Computed values

Task: estimate the r²SCAN on HSE06 geometries result for a substitutional oxygen impurity at the nitrogen site neighboring an aluminum vacancy in wurtzite aluminum nitride (charge +1, spin 3/2, about Cs symmetry, nucleus: Al with 4 N at 1.87 to 1.88 Å, 1.88 Å from the atom with the most spin, mean of 2 alike, the lower in isotropic coupling's size of 2 such) (remark: a state with opposed spins is lower; the ground state is unsure).
Answer: e²qQ/h of ²⁷Al -2.93 MHz and net spin within the atom's Voronoi cell -0.001 electrons

Task: estimate the PBEsol + transition-state theory with r²SCAN vibrations result for interstitial aluminum in orthorhombic Al₃Ni₅ [Cmmm, No. 65] (cell chosen so that a < b) (remark: the same calculation in r2SCAN missed its lab check on diffusion in compounds; its lowest form is Al on Ni's site plus Ni interstitial; a lower path may exist).
Answer: base-10 logarithm of the c-axis defect diffusivity in cm²/s at 300 °C -14.8

Q: What does ωB97M(2)//PBE0-D3(BJ) give for the gas-phase reaction SiBr2I2 → SiBr2 + I2 (remark: the same calculation in ωB97M-V missed its lab check on main-group barriers)?
A: The activation enthalpy of an individual reaction step at 298 K is 325.5 kJ mol⁻¹.

Q: What does DFT-HSE06 give for a Ga dangling bond (backed by three As) with added OH near the interface of Al2O3 on In0.5Ga0.5As(110) (0.8 Å deep in In₀.₅Ga₀.₅As from interface 2, the bottom (110) face of In₀.₅Ga₀.₅As in contact with Al₂O₃) (remark: one site in one model; the passivant also bonds to other atoms)?
A: The total spin moment in charge state 0 is 0.00 μB.

Q: What does ωB97M-V//r²SCAN+rVV10 give for the reaction O-H* + HfCl4 → O-HfCl3* + HCl at a full inhibitor layer of trimethoxy(propyl)silane (bound by Si(nPr)(OMe)3 + H* → SiC5H13O2* + CH4O; 2.8 per nm²) on amorphous SiO₂ surface bearing 4.1 OH groups per nm² (surface cell area 1.45 nm²) (remark: not checked against measurements; an unconfirmed saddle; one patch of a glass that a learned potential made; the slab has a lower form)?
A: The ΔETS (vs. separated reactants) is -0.20 eV, the surface reaction barrier starting from the adsorbed state is 0.85 eV and the inhibitor-induced shift in transition-state energy (inhibited minus uninhibited surface, each at its best site) is 0.52 eV.

Q: What does DFT-r2SCAN give for potassium at an interstitial site in wurtzite zinc(II) oxide (at the energy minimum of the migration path) (remark: a rival form or path lies close; not checked against measurements)?
A: The lowest diagonal component of the elastic dipole tensor in its principal axes, for charge state +1 and a Fermi level at the valence band edge (positive if it swells the crystal) is 15.9 eV, the median eigenvalue of Pij for q = +1 and EF = Ev (positive = lattice expansion) is 17.5 eV and the P1 in the +1 charge state for EF = Ev (elastic dipole principal values ordered P1 ≥ P2 ≥ P3, positive for dilatation of the crystal) is 24.2 eV.

Task: estimate the r²SCAN on r²SCAN+rVV10 geometries result for an N atom (in C8H25HfN4; bonded to H, 2 C and Hf) of reacted Hf(NMe2)4 (turned into C8H25HfN4 (with H from the slab, on O and Ti)) on hydroxylated (001) surface of anatase TiO₂ with 4.7 terminal OH groups per nm² (surface coverage 0.78 nm⁻²) (remark: the real surface's full reconstruction is left out; other products may be lower).
Answer: Bader charge on N in the ground state -1.19 e, Bader charge of N with the core hole (hole charge included) -1.20 e and Bader electron gain ΔN of the adsorbate in response to core ionization (overestimates the transferred charge) 0.12

Task: estimate the PBEsol at r²SCAN's lattice result for a substitutional aluminum impurity at the hafnium site neighboring hydrogen at an interstitial site in monoclinic HZO [Pc, No. 7] (polar orthorhombic phase, Hf and Zr in alternate (001) planes, charge 0, C1 symmetry, local vibrational mode: the 2nd highest of 2, a bend or wag of H across its bond to O).
Answer: harmonic wavenumber ν̃ 1091 1/cm